Formula  Method  Remark  Vacancy-mediated migration barrier of substitutional Zr on Ir sites, as an Zr–vacancy pair [eV]
Zr migration in bulk Ir  DFT (PBEsol)  the same calculation in r2SCAN missed its lab check  2.72